{"formula": "cubic diamond (carbon)", "case": "monovacancy paired with a substitutional O dopant (Va_C–O_C), charge +1, spin 1/2, about Cs symmetry, nucleus: C with 4 C at 1.53 to 1.55 Å, 2.42 Å from the atom with the most spin, mean of 2 alike, the lower in isotropic coupling's size of 2 such", "xc": "HSE06 hybrid DFT", "remark": "may be spin-contaminated", "principal ¹³C hyperfine coupling constant of smallest magnitude [MHz]": 24.7, "¹³C hyperfine tensor eigenvalue with the second-largest absolute value [MHz]": 25.1, "¹³C hyperfine tensor eigenvalue with the largest absolute value [MHz]": 38.7, "core spin-polarisation contribution to the ¹³C Fermi contact term [MHz]": -4.42}